Task: estimate the PBE result for potassium lanthanum titanium oxide (KLaTi2O6) (space group No. 38).
Answer: maximum distance from K to its first-shell neighbors 2.946 Å

Task: estimate the r2SCAN result for intermetallic TaCo2Al (space group No. 123) (remark: without LO-TO splitting).
Answer: highest Γ-point phonon frequency 358 cm⁻¹

Task: estimate the LDA result for SnSb2Te4 (space group No. 119) (remark: doubtful: it includes the strain energy of another functional's geometry).
Answer: formation energy from the elements -0.04 eV per atom
As measured, SnSb2Te4 (R-3m) has a formation enthalpy of -143.6 kJ/mol (298 K, EMF measurements).

Task: estimate the PBE+D3(BJ) result for AlBNSb (space group No. 25).
Answer: V/N 15.6 Å3/atom

Q: What does revPBE give for strontium titanium oxide (SrTi3O6) (space group No. 155) (remark: doubtful: it includes the strain energy of another functional's geometry)?
A: The formation energy from the elements is -2.86 eV per atom.

Q: What does Tersoff (force field) give for ordered Ge0.4375Si0.5625 (space group No. 6) (+2.4% isotropic strain within the (010) plane)?
A: The E_strain is 13.90 meV atom⁻¹ and the average in-plane stress (tensile positive) is 4.222 GPa.

Q: What does GW (G₀W₀@PBE) give for beryllium cadmium oxide (Be3CdO4) (space group No. 6) (using the Be3ZnO4 cell parameters)?
A: The theoretical bandgap is 4.48 eV.

Q: What does PBE give for SrNbO2S (space group No. 123)?
A: The mean density of states in a window of roughly ±0.2 eV centred on EF is 0.259 states/eV per atom, the arithmetic mean of the Voigt and Reuss shear moduli is 63.57 GPa, the Young's modulus (Voigt–Reuss–Hill average) is 163.2 GPa, the second-order elastic constant C11 is 301.5 GPa, the second-order elastic constant C12 is 110.1 GPa and the second-order elastic constant C13 is 40.64 GPa.

Q: What does r2SCAN give for ordered Sc0.5Al0.5N (space group No. 123) (biaxially strained by +3% in the (100) plane, cell otherwise fixed)?
A: The electron band mass is 0.30 m0.

Task: estimate the LAK result for titanium oxide (TiO2) (space group No. 227) (+2.4% isotropic strain within the (001) plane).
Answer: electron band mass 1.07 m0
Experimentally, unstrained TiO2 (anatase, I41/amd) has an electron mass of 1 m_e (smallest effective mass, slightly oxygen-deficient).

Task: estimate the PBE result for Co4Mn3Ge6 (space group Cmm2).
Answer: formation energy from the elements -0.14 eV per atom

Q: What does PBE give for ordered InP0.25As0.25Sb0.5 (space group No. 160) (-1% isotropic strain within the (0001) plane)?
A: The V/N is 31.7 Å3/atom.

Q: What does LDA give for TiSiC2 (space group No. 8) (P = 6 GPa)?
A: The theoretical smallest direct gap is 0.939 eV.

Task: estimate the GW (G₀W₀@PBE) result for half-Heusler LiZnP (+1.5% axial strain in the [110] direction).
Answer: theoretical smallest direct gap 2.335 eV

Q: What does PBEsol give for a nanosheet of hafnium platinum tin sulfide (Hf2PtSnS8)?
A: The IP is 6.27 eV.

Task: estimate the AM05 result for ZrSi2O6 (space group C222).
Answer: theoretical bandgap 5.18 eV